Within r²SCAN, Cs2MgBr4 (space group I4/mmm) is found to have a volume of 37.1 Å³ per atom. Within evGW0@r²SCAN, BaAu2SnSe2S2 (space group C2) is found to have a computed band gap of 2.17 eV. Substitutional phosphorus on the oxygen site (P_O) in NiAs-type barium oxide (1 in every 24 substituted) was studied in PBEsol (remark: doubtful: two programs disagree under PBEsol), where its largest spin moment on one atom equals 0.547 μB. Within AM05, CaAuSb (space group P63mc) (remark: without LO-TO splitting) is found to have a highest zone-center phonon of 226 cm⁻¹. Within PBEsol+DMFT, substitutional titanium on the lutetium site (Ti_Lu) (8-fold site) in Sn3Lu5 (space group P63/mcm) (doped with 5% titanium) is found to have a largest lasting moment of a d shell in the paramagnet of 0.839 μB and a largest instantaneous moment of a d shell of 1.800 μB. Rh7Co2 (space group P-31m) was studied in r²SCAN (remark: not the ground state), where its formation energy equals 0.04 eV per atom. Within r²SCAN, Nb7Pt (space group R-3m) is found to have a density of states within about 0.4 eV of the Fermi level of 0.774 states/eV per atom. PtHfSi2 (space group Pmn21) was studied in r²SCAN, where its lattice constant a equals 4.057 Å, its lattice constant b equals 5.766 Å, its lattice constant c equals 5.257 Å, its density equals 11.61 g/cm³, its mean distance to the nearest neighbour equals 2.580 Å and its shortest distance between two atoms equals 2.523 Å. Within MACE-MPA-0 (machine-learned potential), GaZnAl2Ni3 (space group C2/m) is found to have a volume of 13.5 Å³ per atom. alpha-gallium nitride was studied in HISS, where its computed widest gap near the Fermi level equals 4.047 eV and its computed gap between filled and empty levels equals 4.047 eV. Experimentally, GaN (P63mc) has a band gap of 3.39 eV (wurtzite, 298 K). CuScSe2 (space group P3m1) was studied in HSE06, where its lattice constant a equals 3.919 Å, its lattice constant c equals 6.387 Å, its density equals 5.208 g/cm³, its mean distance to the nearest neighbour equals 2.482 Å and its shortest distance between two atoms equals 2.401 Å. In the lab, CuScSe2 (trigonal, P-3) shows a density of 5.39 g/cm³ (X-ray). Substitutional lead on the aluminum site (Pb_Al) (site 2 of 2) in ordered Ga0.75Al0.25As (space group R3m) (1 in every 6 substituted) was studied in LDA (remark: doubtful: it includes the strain energy of another functional's geometry), where its substitution energy equals 2.05 eV. Within LDA, the (100) surface of Ti4Fe (space group I4/m) (14.1 Å film) is found to have a work function of 3.69 eV. A neutral Mg vacancy (site 2 of 2) in Mg2Cd3ZnSe6 (space group Cm) (36-atom cell) was studied in r²SCAN (remark: doubtful: the moment doesn't fit the electron count, so bands are partly filled on this k-mesh), where its net spin moment of the cell equals 1.496 μB and its largest spin moment on one atom equals 0.207 μB. A neutral zinc monovacancy (V_Zn) in ZnTi3C2 MAX phase (48-atom cell, chemical potentials of the pure elements) was studied in SOGGA (remark: doubtful: it includes the strain energy of another functional's geometry), where its formation energy equals 1.95 eV. Within r²SCAN+D3(BJ), NbAuS3 (space group P21/m) is found to have a volume of 21.1 Å³ per atom. the (100) CuLi4NCl2 surface (space group Immm) (t_film = 7.2 Å) was studied in r²SCAN, where its surface energy equals 0.90 J/m². Within BEEF-vdW, the (001) Cu2Au3 surface (space group C2/m) (t_film = 13.4 Å) (remark: doubtful: it includes the strain energy of another functional's geometry) is found to have a surface energy of 0.98 J/m². In the lab, Cu0.4Au0.6 (alloy) shows a mean surface energy of 0.91 J/m² (1123 K). Ce2SeF4 (space group R-3m) was studied in HSE03, where its magnetic moment equals 0.29 μB per atom. Within HSE06, substitutional selenium on the oxygen site (Se_O) (6-fold site) in Ga2Ca2O5 (space group Ima2) (1 in every 20 substituted) is found to have a substitution energy of 4.74 eV. ZnCuNiRh (space group F-43m) was studied in BLYP, where its density of states within about 0.4 eV of the Fermi level equals 1.264 states/eV per atom. Within PET-OMAD-S (machine-learned potential), the (010) Sn5MgTe6 surface (space group C2/m) (t_film = 19.8 Å) is found to have a surface energy of 0.37 J/m². Within r²SCAN, CrHfP (space group P-62m) is found to have a density of states within about 0.2 eV of the Fermi level of 0.564 states/eV per atom. the (11-20) VTi3C2P2 surface (space group P3m1) (t_film = 4.7 Å) was studied in PBEsol, where its density of states within about 0.2 eV of the Fermi level equals 0.561 states/eV per atom.